Computed values

DD-r2SCANH with spin-orbit coupling gives Cs5RbPtTe2 (space group Pnma, #62) a DD-r²SCANH direct–fundamental gap difference E_g,dir − E_g of 0.02 eV.

DD-r2SCANH with spin-orbit coupling predicts that PbGaF7 (space group P21/c) has a DD-r²SCANH direct–fundamental gap difference E_g,dir − E_g of 0.10 eV.

DD-r2SCANH with spin-orbit coupling gives Lu8Si4O19(O2) (space group P1, #1) a DD-r²SCANH direct–fundamental gap difference E_g,dir − E_g of 0.05 eV.

DD-r2SCANH with spin-orbit coupling predicts that LiZr2N3 (space group P3112) has a DD-r²SCANH direct–fundamental gap difference E_g,dir − E_g of 0.27 eV.